[r2SCAN] low-density non-crystalline InGaZnO₄ (mass density 5.53 g/cm³), O atom (bonded to 2 In and 1 Ga; 3.53 Å from the defect) at interstitial H (charge +1; as a hydroxyl; nearest metals In at 2.6 Å, Zn at 2.7 Å, In at 2.8 Å, Ga at 3.0 Å and In at 3.1 Å) (remark: not checked against measurements; a learned potential made the glass; without the cell's charged background, about 0.2 eV higher per unit of positive charge; with the core hole its sign may differ): O 1s BE shift (initial state only) vs. mean O BE of the defect-free film = -0.43 eV, ΔE_B(O 1s, initial state) with respect to the same site in the defect-free cell = 0.00 eV
[transition-state theory on optB88-vdW//r2SCAN+rVV10] model SiOCH: methylated a-SiO₂, 2.8 Si-CH₃ nm⁻², 1.4 OH nm⁻², reaction O-H* + PH3 → O-PH2* + H2, 1.45 nm² cell, gas at 10 Pa (remark: r2SCAN+rVV10 missed its lab check on sticking probabilities; one patch of a glass that a learned potential made; the slab may have a lower form): base-10 logarithm of the per-site net rate in s⁻¹ at 150 °C, assuming no competing reactions = -27.4, base-10 logarithm of the per-site net rate in s⁻¹ at 250 °C, assuming no competing reactions = -22.0, base-10 logarithm of the per-site net rate in s⁻¹ at 350 °C, assuming no competing reactions = -18.3, base-10 logarithm of the per-site net rate in s⁻¹ at 450 °C, assuming no competing reactions = -15.6